alpha-cristobalite SiO2 (101) surface carrying 4.9 × 10¹⁴ single silanols/cm², band of the Al-C stretch of CH3 bonded to Al (mixed with the antisymmetric Al-O stretch of O bonded to two Al and C; one mode per cell) at the reacting site after the step O-SiMe3* + [AlMe2(OiPr)]2 → O-Al2Me3(OiPr)2* + SiMe4 (earlier: SiMe3(NMe2) binds at O-H and loses NMe2 as HNMe2), 1.6 nm² supercell | DFT-PBEsol (remark: not checked against measurements; the product may have lower forms; less sure, as it couples to atoms that were held; rough, from few k-points) | infrared intensity per cell, sum of the two in-plane polarizations: 160 km/mol